Relaxed structures from a DFT study of these cases:
- Pd in place of one Si atom in the top plane of the Si-terminated C49-TiSi2(021) surface; axes a < c < b
- Pd in place of one Si atom 0.3 Å below the Si-terminated C49-TiSi2(021) surface; axes a < c < b
- Pd in place of one Si atom 5.1 Å below the Si-terminated C49-TiSi2(021) surface; axes a < c < b
- Pd in place of one Si atom 5.4 Å below the Si-terminated C49-TiSi2(021) surface; axes a < c < b

They can include metastable forms, forms that only their symmetry keeps from distorting, and reference structures, such as a clean host or a free molecule. Many lattices were held, and may come from another functional. Learned potentials proposed many of the starting structures, and made any amorphous part.

A slab (1 Pd, 47 Si and 24 Ti atoms), relaxed in rev-vdW-DF2 with the first 24 atoms held:
72
Lattice="9.3262 0 0 -3.2944 8.7249 0 0 0 25.3" pbc="T T F"
Si 5.663 0.383 5.5
Si 7.674 3.291 5.5
Si 0.358 6.2 5.5
Si 3.088 2.163 5.871
Si 5.099 5.072 5.871
Si -2.217 7.98 5.871
Ti 8.273 0.728 6.526
Ti 0.958 3.636 6.526
Ti 2.968 6.545 6.526
Ti 5.544 2.615 6.798
Ti -1.771 5.523 6.798
Ti 0.239 8.431 6.798
Si 1.403 1.179 7.454
Si 3.414 4.087 7.454
Si 5.425 6.996 7.454
Si 6.144 0.051 7.824
Si 8.154 2.959 7.824
Si 0.839 5.868 7.824
Si 4.296 1.328 8.66
Si 6.307 4.237 8.66
Si -1.009 7.145 8.66
Si 9.037 0.2 9.031
Si 1.721 3.109 9.031
Si 3.732 6.017 9.031
Ti 6.914 1.667 9.702
Ti -0.401 4.576 9.702
Ti 1.612 7.482 9.7
Ti 2.172 0.648 10.003
Ti 4.189 3.557 10.006
Ti 6.194 6.458 10.006
Si 0.044 2.118 10.63
Si 2.062 5.024 10.639
Si 4.071 7.93 10.639
Si 4.778 0.998 10.982
Si 6.787 3.904 10.989
Si -0.53 6.81 10.982
Si 2.944 2.267 11.854
Si 4.961 5.167 11.877
Si -2.365 8.078 11.854
Si 7.667 1.148 12.228
Si 0.35 4.054 12.228
Si 2.376 6.953 12.24
Ti 5.542 2.612 12.849
Ti -1.77 5.526 12.849
Ti 0.253 8.421 12.814
Ti 0.803 1.594 13.13
Ti 2.83 4.498 13.164
Ti 4.834 7.396 13.164
Si 6.005 0.157 13.808
Si 7.994 3.07 13.833
Si 0.69 5.959 13.808
Si 3.463 1.849 14.167
Si 5.499 4.795 14.22
Si -1.791 7.739 14.167
Si 8.958 0.288 14.994
Si 1.611 3.15 14.994
Si 3.672 6.058 15.151
Si 1.003 7.902 15.44
Si 6.283 2.108 15.507
Si -1.036 5.01 15.507
Ti 2.13 0.676 16.005
Ti 4.109 3.47 15.956
Ti 6.248 6.563 15.956
Ti 1.454 5.407 16.228
Ti 3.497 8.363 16.228
Ti -0.537 2.521 16.295
Si 4.682 1.013 17.007
Si 6.601 4.032 17.046
Si -0.578 6.895 17.007
Si 9.127 0.079 17.326
Si 1.867 3.066 17.326
Pd 4.383 5.566 17.445

A slab (1 Pd, 47 Si and 24 Ti atoms), relaxed in rev-vdW-DF2 with the first 24 atoms held:
72
Lattice="9.3262 0 0 -3.2944 8.7249 0 0 0 25.3" pbc="T T F"
Si 5.663 0.383 5.5
Si 7.674 3.291 5.5
Si 0.358 6.2 5.5
Si 3.088 2.163 5.871
Si 5.099 5.072 5.871
Si -2.217 7.98 5.871
Ti 8.273 0.728 6.526
Ti 0.958 3.636 6.526
Ti 2.968 6.545 6.526
Ti 5.544 2.615 6.798
Ti -1.771 5.523 6.798
Ti 0.239 8.431 6.798
Si 1.403 1.179 7.454
Si 3.414 4.087 7.454
Si 5.425 6.996 7.454
Si 6.144 0.051 7.824
Si 8.154 2.959 7.824
Si 0.839 5.868 7.824
Si 4.296 1.328 8.66
Si 6.307 4.237 8.66
Si -1.009 7.145 8.66
Si 9.037 0.2 9.031
Si 1.721 3.109 9.031
Si 3.732 6.017 9.031
Ti 6.915 1.667 9.703
Ti -0.398 4.577 9.701
Ti 1.611 7.48 9.7
Ti 2.171 0.644 10.011
Ti 4.19 3.555 10.004
Ti 6.195 6.462 10.009
Si 0.047 2.118 10.632
Si 2.064 5.023 10.631
Si 4.069 7.929 10.638
Si 4.774 0.992 10.981
Si 6.793 3.911 10.982
Si -0.532 6.81 10.987
Si 2.955 2.266 11.866
Si 4.96 5.173 11.862
Si -2.359 8.066 11.881
Si 7.672 1.141 12.22
Si 0.364 4.061 12.222
Si 2.368 6.948 12.233
Ti 5.545 2.619 12.822
Ti 0.239 8.424 12.835
Ti -1.773 5.521 12.856
Ti 0.82 1.587 13.134
Ti 2.842 4.508 13.15
Ti 4.823 7.386 13.168
Si 5.992 0.134 13.777
Si 8.015 3.069 13.791
Si 0.689 5.97 13.819
Si 3.502 1.858 14.19
Si 5.47 4.818 14.202
Si -1.794 7.706 14.224
Si 8.97 0.272 15
Si 1.674 3.157 14.975
Si 3.706 5.998 15.247
Si 6.297 2.095 15.376
Si -1.044 4.997 15.494
Si 1 7.923 15.504
Ti 2.128 0.687 16.027
Ti 4.177 3.508 15.983
Ti 6.192 6.511 16.027
Ti 3.5 8.352 16.143
Ti -0.466 2.539 16.205
Ti 1.421 5.378 16.223
Si 6.675 3.904 17.042
Si -0.61 6.873 17.017
Si 4.773 1.072 17.057
Si 1.894 3.057 17.301
Si 9.065 0.126 17.363
Pd 7.09 1.578 17.983

A slab (1 Pd, 47 Si and 24 Ti atoms), relaxed in rev-vdW-DF2 with the first 24 atoms held:
72
Lattice="9.3262 0 0 -3.2944 8.7249 0 0 0 25.3" pbc="T T F"
Si 5.663 0.383 5.5
Si 7.674 3.291 5.5
Si 0.358 6.2 5.5
Si 3.088 2.163 5.871
Si 5.099 5.072 5.871
Si -2.217 7.98 5.871
Ti 8.273 0.728 6.526
Ti 0.958 3.636 6.526
Ti 2.968 6.545 6.526
Ti 5.544 2.615 6.798
Ti -1.771 5.523 6.798
Ti 0.239 8.431 6.798
Si 1.403 1.179 7.454
Si 3.414 4.087 7.454
Si 5.425 6.996 7.454
Si 6.144 0.051 7.824
Si 8.154 2.959 7.824
Si 0.839 5.868 7.824
Si 4.296 1.328 8.66
Si 6.307 4.237 8.66
Si -1.009 7.145 8.66
Si 9.037 0.2 9.031
Si 1.721 3.109 9.031
Si 3.732 6.017 9.031
Ti 6.91 1.67 9.701
Ti -0.405 4.578 9.701
Ti 1.605 7.487 9.701
Ti 2.175 0.649 10.004
Ti 4.183 3.553 10.004
Ti 6.193 6.464 10
Si 0.048 2.119 10.637
Si 2.056 5.023 10.637
Si 4.062 7.938 10.627
Si 4.778 0.996 10.992
Si 6.789 3.9 10.987
Si -0.524 6.812 10.987
Si 2.963 2.25 11.882
Si 4.962 5.169 11.851
Si -2.356 8.074 11.851
Si 7.66 1.152 12.223
Si 0.358 4.051 12.234
Si 2.355 6.969 12.223
Ti -1.751 5.509 12.841
Ti 5.546 2.617 12.861
Ti 0.237 8.429 12.861
Ti 0.808 1.584 13.131
Ti 2.825 4.501 13.131
Ti 4.815 7.418 13.115
Si 5.974 0.168 13.83
Si 8 3.049 13.841
Si 0.701 5.981 13.841
Si 3.49 1.886 14.242
Si 5.51 4.844 14.17
Si -1.859 7.676 14.169
Si 8.89 0.259 14.968
Si 1.649 3.158 15.022
Si 3.625 6.134 14.968
Si 6.245 2.088 15.508
Si -0.998 4.989 15.483
Si 0.98 7.961 15.508
Ti 2.02 0.598 15.947
Ti 4.175 3.717 15.947
Ti 6.164 6.485 16.002
Ti -0.484 2.506 16.284
Ti 1.506 5.384 16.284
Ti 3.477 8.343 16.251
Pd 4.337 1.3 17.007
Si 6.729 3.939 17.039
Si -0.581 6.855 17.039
Si 9.127 0.095 17.292
Si 3.862 5.97 17.292
Si 2.032 2.893 17.352

A slab (1 Pd, 47 Si and 24 Ti atoms), relaxed in rev-vdW-DF2 with the first 24 atoms held:
72
Lattice="9.3262 0 0 -3.2944 8.7249 0 0 0 25.3" pbc="T T F"
Si 5.663 0.383 5.5
Si 7.674 3.291 5.5
Si 0.358 6.2 5.5
Si 3.088 2.163 5.871
Si 5.099 5.072 5.871
Si -2.217 7.98 5.871
Ti 8.273 0.728 6.526
Ti 0.958 3.636 6.526
Ti 2.968 6.545 6.526
Ti 5.544 2.615 6.798
Ti -1.771 5.523 6.798
Ti 0.239 8.431 6.798
Si 1.403 1.179 7.454
Si 3.414 4.087 7.454
Si 5.425 6.996 7.454
Si 6.144 0.051 7.824
Si 8.154 2.959 7.824
Si 0.839 5.868 7.824
Si 4.296 1.328 8.66
Si 6.307 4.237 8.66
Si -1.009 7.145 8.66
Si 9.037 0.2 9.031
Si 1.721 3.109 9.031
Si 3.732 6.017 9.031
Ti 6.91 1.67 9.593
Ti -0.412 4.597 9.69
Ti 1.586 7.486 9.69
Ti 2.181 0.651 9.995
Ti 4.189 3.552 9.993
Ti 6.193 6.455 9.995
Si 0.037 2.114 10.645
Si 2.049 5.031 10.634
Si 4.067 7.944 10.644
Si 4.877 0.997 11.032
Si 6.822 3.81 11.032
Si -0.568 6.84 10.992
Si -2.445 8.138 11.837
Si 2.985 2.254 11.868
Si 4.978 5.136 11.868
Pd 7.599 1.194 12.163
Si 0.322 4.063 12.221
Si 2.344 6.988 12.22
Ti 5.459 2.673 12.933
Ti -1.799 5.549 12.85
Ti 0.205 8.447 12.85
Ti 2.794 4.516 13.145
Ti 0.859 1.638 13.151
Ti 4.803 7.343 13.151
Si 6.002 0.194 13.802
Si 7.97 3.041 13.802
Si 0.656 5.994 13.81
Si 3.444 1.908 14.235
Si 5.463 4.83 14.235
Si -1.904 7.763 14.177
Si 8.824 0.347 14.924
Si 1.589 3.208 15.013
Si 3.591 6.105 15.013
Si 6.242 2.131 15.507
Si -1.077 5.03 15.454
Si 0.945 7.955 15.455
Ti 2.062 0.701 16.003
Ti 4.098 3.614 16.026
Ti 6.104 6.548 16.003
Ti -0.573 2.554 16.32
Ti 1.436 5.455 16.294
Ti 3.44 8.359 16.321
Si -0.648 6.895 17.019
Si 4.636 1.077 17.05
Si 6.662 4.007 17.05
Si 9.102 0.155 17.263
Si 1.8 3.061 17.331
Si 3.804 5.96 17.331

A slab (1 Pd, 47 Si and 24 Ti atoms), relaxed in rev-vdW-DF2 with the first 24 atoms held:
72
Lattice="9.3262 0 0 -3.2944 8.7249 0 0 0 25.3" pbc="T T F"
Si 5.663 0.383 5.5
Si 7.674 3.291 5.5
Si 0.358 6.2 5.5
Si 3.088 2.163 5.871
Si 5.099 5.072 5.871
Si -2.217 7.98 5.871
Ti 8.273 0.728 6.526
Ti 0.958 3.636 6.526
Ti 2.968 6.545 6.526
Ti 5.544 2.615 6.798
Ti -1.771 5.523 6.798
Ti 0.239 8.431 6.798
Si 1.403 1.179 7.454
Si 3.414 4.087 7.454
Si 5.425 6.996 7.454
Si 6.144 0.051 7.824
Si 8.154 2.959 7.824
Si 0.839 5.868 7.824
Si 4.296 1.328 8.66
Si 6.307 4.237 8.66
Si -1.009 7.145 8.66
Si 9.037 0.2 9.031
Si 1.721 3.109 9.031
Si 3.732 6.017 9.031
Ti 6.91 1.67 9.71
Ti -0.415 4.597 9.711
Ti 1.585 7.489 9.711
Ti 2.228 0.685 9.936
Ti 6.178 6.399 9.936
Ti 4.174 3.562 10.014
Si 2.036 5.04 10.639
Si 0.068 2.076 10.675
Si 4.114 7.927 10.674
Si 4.774 1.01 11
Si 6.773 3.901 10.999
Si -0.636 6.887 10.987
Pd -2.482 8.163 11.842
Si 2.92 2.251 11.883
Si 4.958 5.198 11.883
Si 0.315 4.088 12.24
Si 2.319 6.986 12.24
Si 7.691 1.131 12.254
Ti 5.516 2.634 12.873
Ti -1.818 5.519 12.872
Ti 0.227 8.476 12.872
Ti 0.792 1.705 13.239
Ti 2.791 4.518 13.153
Ti 4.717 7.382 13.24
Si 5.97 0.173 13.846
Si 7.979 3.079 13.846
Si 0.628 6.014 13.819
Si 3.441 1.932 14.239
Si 5.44 4.824 14.239
Si -1.933 7.784 14.157
Si 8.884 0.306 15.039
Si 1.599 3.242 15.056
Si 3.564 6.084 15.056
Si 6.242 2.132 15.51
Si -1.088 5.056 15.488
Si 0.918 7.958 15.488
Ti 2.064 0.71 16.03
Ti 6.097 6.543 16.03
Ti 4.093 3.618 16.056
Ti -0.571 2.558 16.321
Ti 1.41 5.473 16.339
Ti 3.438 8.356 16.321
Si -0.677 6.916 17.048
Si 4.64 1.079 17.058
Si 6.662 4.003 17.058
Si 9.094 0.161 17.362
Si 1.798 3.068 17.369
Si 3.797 5.96 17.369
